Simulation summary

[r2SCAN ΔSCF on r2SCAN+rVV10 geometries] clean (0001) face of Al2O3 in the alpha phase, surface Al atom (bonded to H and 3 O; 0.6 Å above the adsorbate-free surface's top heavy atom; one of 2 alike) beside reacted SiH2 (split into Si (on O) and 2 × H (on Al)), surface coverage 0.73 nm⁻² (remark: its lab check passed, but had no case like this; other products may be lower): Al 2p3/2 core-level shift with respect to the substrate line = -0.91 eV, ΔBE_initial(Al 2p3/2) vs. substrate peak = -1.23 eV, final-state contribution to the Al 2p3/2 core-level shift relative to the substrate peak = 0.32 eV